Simulation summary

When the V_Ga-S_N complex in wurtzite gallium(III) nitride (#186) (charge -1, spin 1/2, about C1 symmetry, nucleus: Ga with 3 N at 1.92 to 1.94 Å and 1 S at 2.27 Å, 5.27 Å from the atom with the most spin) is calculated with DD-PBE0 on HSE06 geometries, the quadrupole coupling eQVzz/h of ⁶⁹Ga is 23.6 MHz and the net spin on the atom (in its Voronoi cell) is 0.007 electrons.